Simulation summary

| crystal | space group | case | theory | density of states within about 0.4 eV of the Fermi level [states/eV per atom] |
|---|---|---|---|---|
| TiCr2Mn | F-43m | V substituting for Cr (next to 4 Cr and 4 Ti), 1 in 16 | HSE03 | 0.690 |
| LaCu₂GaSn intermetallic | P4/nmm, No. 129 | - | SOGGA11 | 0.449 |